Computed values

a learned potential, on slabs that it relaxed and DFT didn't gives Ni4Nb5P4 (space group I4/m, #87) (face: (0 0 1)) a weighted surface energy ⟨γ⟩ from the Wulff construction (slabs optimised with an ML potential, not with DFT) of 2.53 J/m², a percentage area of the dominant form in the equilibrium habit, from slabs optimised with a machine-learned interatomic potential and not DFT of 24 %, a Wulff shape flatness (MLIP-relaxed slabs, no DFT relaxation) of 1, a Wulff shape elongation (MLIP-relaxed slabs, no DFT relaxation) of 1.03, a sphericity of the equilibrium crystal shape from slabs relaxed with a machine-learning potential rather than DFT of 0.96 and an area fraction of {001} facets in the Wulff shape (MLIP-relaxed slabs, no DFT relaxation) of 3.1 %.